Task: estimate the PET-OMat-S (machine-learned potential) result for rhombohedral ZnSiAs2 (R3m, rhombohedral) (at 3 gigapascals).
Answer: volume 22 Å³/atom

Q: What does vdW-DF3-opt2 give for tetragonal BaAuSn2Ge (I4mm, tetragonal)?
A: The volume is 26 Å³/atom.